Calculated properties

Task: estimate the DFT-PBEsol result for SnGe4C (100) (I-4m2) (H-terminated 7.6 Å slab).
Answer: work function 4.04 eV

Task: estimate the DFT-HSE06 result for Lu substituting for Ca in CaWO4 (C2/c) (1 in 4).
Answer: calculated widest gap near the Fermi level 3.878 eV, calculated gap between filled and empty levels 1.067 eV and net spin moment of the cell 1 μB

Task: estimate the PET-OMat-S (machine-learned potential) result for ZrIrP (100) (Pnma) (16.2 Å thick).
Answer: surface energy 2.24 J/m2

Q: What does DFT-HSE06 give for Se substituting for Al (site 1 of 2) in strontium dialuminate (SrAl4O7) (C2/c) (1 out of 8)?
A: The calculated widest gap near the Fermi level is 2.013 eV, the calculated gap between filled and empty levels is 2.013 eV and the net spin moment of the cell is 1 μB.
Experimentally, SrAl4O7 (C2/c) has an optical gap of 5.11 eV (powder, doped with 15% Dy3+, combustion synthesis, UV absorption).

Task: estimate the PBEsol+SOC result for Si substituting for Ga (12-fold site) in UIrGa5 (P4/mmm) (1 out of 20) (remark: doubtful: it includes the strain energy of another functional's geometry).
Answer: substitution energy -0.03 eV

Task: estimate the DFT-r2SCAN result for Zn substituting for Ga in K2LiGaAs2 (Cmce) (1 out of 4).
Answer: lattice constant a 12.40 Å, lattice constant b 15.41 Å, lattice constant c 6.201 Å, mean distance from the doped site to its 4 nearest neighbours 2.588 Å and change in volume per atom -0.217 %

Task: estimate the DFT-HSE06 result for Ir substituting for Al in chalcopyrite copper aluminium disulphide (1 out of 8) (remark: doubtful: the run may have ended in a false, metastable or unconverged electronic or spin state).
Answer: calculated widest gap near the Fermi level 0.820 eV and calculated gap between filled and empty levels 0.000 eV
When undoped CuAlS2 (chalcopyrite, I-42d) is measured, the band gap is 3.49 eV (direct).

Task: estimate the DFT-HSE06 result for the (110) surface of WFe2Al (P4/mmm) (16.1 Å film).
Answer: work function 4.88 eV